Formula; Case; Theory; Remark; Nuclear quadrupole coupling constant C_Q of ¹⁷O [MHz]; Electric-field-gradient (EFG) asymmetry η
low-density a-InGaZnO₄ (ρ = 5.24 g/cm³); "O atom (bonded to 1 In and 2 Zn; 2.63 Å from the defect) at interstitial H (charge -1; as a hydroxyl; nearest metals In at 2.4 Å, In at 2.5 Å, Zn at 2.6 Å, Zn at 2.8 Å and Ga at 3.1 Å)"; DFT-r2SCAN; "such values missed their lab check; a learned potential made the glass; metals trap two of the electrons, and in HSE06 such forms are almost never as stable as charge +1; includes a lasting rearrangement of the glass"; 5.36; 0.30